{"compound": "bulk ZrF4", "space_group": "C2/c", "system": "etch reaction ZrF4(s) + 2 HCl(g) → ZrF2Cl2(g) + 2 HF(g)", "method": "ωB97M-V//r2SCAN+rVV10", "remark": "only r2SCAN+rVV10 has a lab check's verdict", "overall reaction energy per atom removed [eV]": 3.06}
{"compound": "SiO₂(101) surface in the α-cristobalite phase with a silanol number of 4.9 OH/nm² (single silanols)", "system": "etch step (*O)3Zr(OH) + HCl(g) → (*O)3ZrCl + H2O(g) (HCl replacing OH; Zr in place of the reacting Si atom), computational cell spanning 1.63 nm² in the surface plane", "method": "HSE06-D3(BJ)//r2SCAN+rVV10 with a CCSD(T) cluster correction", "remark": "r2SCAN+rVV10 missed its lab check on barriers; a higher saddle may lie on the way; the saddle covers only a later part of the step; the saddle covers only part of the step; the saddle may be that of another motion", "activation energy of the reverse reaction starting from the adsorbed products [eV]": 0.09}
{"compound": "m-ZrO₂(001) on a-SiO₂", "system": "model's 39 O atoms bonded to four Zr in the monoclinic ZrO2 in a stack", "method": "PBEsol on HSE06 geometries", "remark": "atoms' shifts narrowly missed their lab check; one small model of the interface", "mean initial-state O 1s binding-energy shift (relative to the mean line inside the monoclinic ZrO2) [eV]": 0.22, "lowest initial-state O 1s binding-energy shift (relative to the mean line inside the monoclinic ZrO2) [eV]": -0.07, "highest initial-state O 1s binding-energy shift (relative to the mean line inside the monoclinic ZrO2) [eV]": 0.44}
{"compound": "bare W(110)", "system": "reaction [CH3S]* + MoCl5 → Cl* + [CH3S]MoCl4 at a full inhibitor layer of methanethiol (bound by MeSH → CH3S* + ½ H2; 8.1 per nm²), less one molecule per cell,, 1.48 nm² cell", "method": "optB88-vdW//r2SCAN+rVV10", "remark": "not checked against measurements; from a constrained structure, not a true saddle; the products lie above the transition state; the reference layer relaxed to a lower form", "apparent barrier (transition state vs. separated reactants) [eV]": -0.62}
{"compound": "clean (111) facet of bixbyite-structured In₂O₃", "system": "surface O atom (bonded to 3 In, and to Si of the adsorbate; 0.1 Å above the adsorbate-free surface's top heavy atom) beside the adsorbed product of the step SiMe3(NMe2) → SiMe3* + NMe2*, coverage 0.56 × 10¹⁴ cm⁻²", "method": "r2SCAN+rVV10", "remark": "the product may have lower forms", "smallest bonded O–In distance [angstrom]": 2.25, "max. O-In bond distance [angstrom]": 2.43, "oxygen–silicon bond distance to the adsorbate [angstrom]": 1.68}
{"compound": "rutile cell of 8 TiO₂ formula units with 2 Ti replaced with Al and 1 O atom removed", "system": "most energetically favorable configuration examined, (100) film epitaxially constrained to the RuO₂ lattice, symmetry P1, ideal rutile parent-cell axes", "method": "r2SCAN+rVV10", "remark": "this method missed its lab check; functionals give different space groups; the cell is polar, so this may be a frozen ferroelectric's response; r2SCAN+rVV10 missed a lab check of how strain shifts anatase's soft mode; undoped rutile TiO2 comes out much too soft", "soft-mode frequency (E ∥ a) [1/cm]": 257, "ω_soft (E ∥ b) [1/cm]": 257, "soft-mode frequency along the c axis [1/cm]": 134, "Δε_soft/ε_ion along a": 0.19, "soft-mode fraction of the ionic dielectric constant along b": 0.19, "soft-mode fraction of the ionic dielectric constant along c": 0.28}
{"compound": "amorphous InGaZnO₄ quenched at 270 K/ps", "system": "In atom (bonded to 5 O; to 6 O without the defect; 2.42 Å from the defect) at an O vacancy (charge 0; the missing O was bonded to 2 In and 1 Zn; nearest metals Zn at 1.7 Å, In at 1.9 Å, In at 2.4 Å, Zn at 2.9 Å and Zn at 3.1 Å)", "method": "LAK on r2SCAN geometries", "remark": "such values missed their lab check, which had only other elements; a learned potential made the glass; the sign means little, as η is near 1", "QCC C_Q for In-115 [MHz]": -119}
{"compound": "gas-phase abstraction Ru(EtCp)2 + CH3 → Ru(cyclo[C(CHCH3)CHCHCHCH])(EtCp) + CH4", "method": "r2SCAN-D4//ωB97X-D3(BJ)", "remark": "the same calculation in ωB97M-V missed its lab check on transition metals' reaction enthalpies", "ΔHr(T = 298 K) [kJ/mol]": -68.4}
{"compound": "aqueous GeF₃-OSiH₃ + H₃PO₄ reaction (Ge–O cleavage, SiGe oxide cluster model)", "system": "3 additional explicit water molecules, 1 M etchant, associative mechanism", "method": "ωB97M-V/C-PCM//B3LYP-D4", "remark": "this method missed its lab check", "Gibbs free energy of the fifth transition state (Ge–O bond cleavage) relative to the separated reactants at 25 °C [kJ/mol]": 1.1, "G_rel of the product complex (25 °C, reference: infinitely separated reactants) [kJ/mol]": -12.7}
{"compound": "single adsorbed copper atom on a pseudomorphic copper double layer supported on Rh(111)", "method": "RPBE", "remark": "the same calculation in r2SCAN+rVV10 missed its lab check on metal adatoms; the program warned about an electronic state; the added element's arrangement is assumed", "energy of adsorption from the free atom (negative for stable adsorption) [eV]": -2.320}
{"compound": "the gas-phase addition VOCl3 + SiH4 → VH(SiH3O)Cl3", "method": "ωB97X-D3(BJ)", "molar reaction entropy ΔrS at T = 298 K and p = 1 bar [J/(mol K)]": -122.0, "ΔZPE_rxn [kJ/mol]": 7.6}
{"compound": "amorphous In-Ga-Zn oxide (In:Ga:Zn = 3:1:2)", "system": "Ga atom (bonded to 4 O; 3.51 Å from the defect) at an O vacancy (charge +2; the missing O was bonded to 1 In and 3 Zn; nearest metals Zn at 2.2 Å, In at 2.3 Å, Zn at 2.5 Å, Zn at 2.5 Å and Zn at 3.4 Å)", "method": "LAK on r2SCAN geometries", "remark": "such values missed their lab check; a learned potential made the glass", "NQCC C_Q for Ga-71 [MHz]": 12.4}
{"compound": "B1 magnesium oxide", "system": "P hopping between interstitial positions, path: the lowest for long-range travel, charge -1", "method": "r²SCAN", "remark": "not checked against measurements", "lowest principal component of the activation elastic dipole tensor, transition state minus the orientation average of the ground state (positive if the crystal expands) [eV]": -3.7, "middle eigenvalue of ΔP = P_saddle − ⟨P_ground state⟩, with ⟨ ⟩ the average over orientations (positive for lattice expansion) [eV]": -3.3, "ΔP_max, largest principal elastic dipole of the transition state after subtracting the orientation-averaged ground-state dipole (positive for dilatation of the crystal) [eV]": 15.9}
{"compound": "the gas-phase reaction Al(N(CH3)2)Cl2 → Al(N(CH3)2)Cl + Cl", "method": "r2SCAN-D4//PBE0-D3(BJ)", "remark": "not checked against measurements", "ΔHr(T = 298 K) [kJ/mol]": 486.0}
{"compound": "rutile germanium dioxide", "system": "P(Ge) center, charge state +1", "method": "GGA-PBEsol", "P–O distance to the 4 nearest O neighbors [angstrom]": 1.74, "P–O stretching force constant for the 4 nearest O neighbors [eV/Å²]": 4.4, "P–O distance (5th to 6th nearest O atoms) [angstrom]": 1.79, "bond-stretching force constant k between P and its 5th through 6th closest O atoms [eV/Å²]": -0.4}
{"compound": "bare NiAl(110)", "system": "C atom (bonded to 3 H and N; one of 8 alike) of intact adsorbed Zr(NMe2)4, coverage 1.08 per nm²", "method": "RPBE ΔSCF on r2SCAN+rVV10 geometries", "remark": "not checked against measurements", "shift in carbon 1s binding energy from that of carbon bonded to 3 H and N in gaseous tetrakis(dimethylamino)zirconium, after addition of the adsorbate-free surface's work function [eV]": -0.94}
{"compound": "otherwise H-saturated Si(110)", "system": "reaction BH3(g) → BH2* + H* (dissociative adsorption; BH2 goes to the Ge atom and H to the Si atom) at two bonded surface atoms (bare Si and bare Ge), cell cross-section 1.25 nm² parallel to the surface", "method": "HSE06-D3(BJ)//r2SCAN+rVV10", "remark": "not checked against measurements", "adsorption energy before reaction, E(adsorbed) − E(separated) [eV]": -1.62, "E(product) − E(separated reactants) [eV]": -1.88}
{"compound": "ABC-type thermal ALD of NiSi₂ (A = Ni(Me-amd)2, B = SiHCl₃, C = H₂) on NiSi₂(111) with Si termination", "system": "doses: 10 Pa for 2 s then 100 Pa for 10 s then 100 Pa for 10 s, with 5 s purges, Me-amd: N,N'-dimethylacetamidinate", "method": "a mean-field microkinetic model on rev-vdW-DF2 (worse than guessing on published processes)", "remark": "this model missed its lab check; growth from the precursor alone may be false; the precursor already loosens a ligand as it lands; the model has no sink for the precursor's carbon, so any that stays limits growth; saturation is unsure, as dense layers rebuild the surface; no growth of NiSi2, with solid Si3N4 favoured; that may be false, as this functional puts deposition too far uphill; not yet steady", "net Ni growth per cycle at 100 °C [atoms/nm²]": 0.013, "net Si growth per cycle at 100 °C [atoms/nm²]": 0.00}
{"compound": "amorphous indium gallium zinc oxide with an atomic ratio of In:Ga:Zn = 5:1:6", "system": "O atom (neighbours Ga at 1.87 Å (which has 3 O), Zn at 2.00 Å (4 O), In at 2.22 Å (6 O); 2.89 Å from the defect) at an O vacancy (charge +1; the missing O was bonded to 1 In, 1 Ga and 1 Zn; nearest metals Ga at 1.8 Å, Zn at 2.1 Å, In at 2.4 Å, Zn at 3.3 Å and Zn at 3.8 Å)", "method": "LAK on r2SCAN geometries", "remark": "a learned potential made the glass; it may ionize in a larger cell; this form is never the stable one in HSE06", "local s spin magnetization inside the PAW sphere [electrons]": 0.007, "on-site p spin magnetisation within the PAW radius [electrons]": 0.055}
{"compound": "O at the Σ3 (111)[1-10] symmetric tilt grain boundary in fcc Al", "system": "one solute atom per 0.83 nm²", "method": "GGA-PBEsol", "remark": "only its sign in r2SCAN was checked against measurements", "solute-induced change in the work of separation per solute atom in the Rice-Wang model, lowest-energy site on either fracture surface (negative = embrittling) [eV]": -0.74}
{"compound": "loss of H⁺ from [Zn(C₅H₇O₂)(H₂O)₄]⁺ to give [Zn(C₅H₇O₂)(OH)(H₂O)₃] in water", "system": "ligand, in any protonation state: acetylacetonate", "method": "PBE0-D3(BJ)/SMD//B3LYP-D4 with no outer waters and a literature proton hydration energy", "remark": "the same calculation in ωB97M-V/SMD missed its lab check; the method's mean absolute error on like measurements is 4.1 log units", "pKa (25 °C)": 12.5}
{"compound": "a-In-Ga-O (cation ratio In:Ga = 1:1)", "system": "O atom (bonded to 3 In and 1 Ga; 2.65 Å from the defect) at interstitial H (charge +1; as a hydroxyl; nearest metals In at 2.7 Å, In at 2.7 Å, Ga at 2.8 Å, In at 2.8 Å and In at 2.9 Å)", "method": "r²SCAN", "remark": "not checked against measurements; a learned potential made the glass; includes a lasting rearrangement of the glass; without the cell's charged background, about 0.2 eV higher per unit of positive charge; with the core hole its sign may differ", "O 1s binding energy shift without final-state effects, relative to the O average in the defect-free film [eV]": 0.21, "defect-induced initial-state shift in the O 1s binding energy of the same atom [eV]": 0.20}
{"compound": "loss of one Cl atom from adsorbed MoCl₄ to the surface, forming MoCl₃* and Cl*, on Si-terminated Mo₃Si(110)", "method": "r2SCAN+rVV10//rev-vdW-DF2", "remark": "the same calculation in rev-vdW-DF2 missed its lab check; it probably has a faster way to split", "activation energy from the adsorbed reactant [eV]": 0.12, "transition-state energy referenced to the vapour-phase reactant [eV]": -2.86}
{"compound": "gas-phase dissociative ionization e⁻ + Al(O)Me → AlMe⁺ + O + 2 e⁻", "method": "B2GP-PLYP-D3(BJ)//ωB97X-D3(BJ)", "remark": "not checked against measurements", "reaction threshold energy from thermochemistry at 0 K [eV]": 12.95}